First-principles data

At the HSE06@PBE level, brucite MgH₂O₂ ((0001) in-plane biaxial strain of +1%) shows a calculated E_g of 6.3 eV.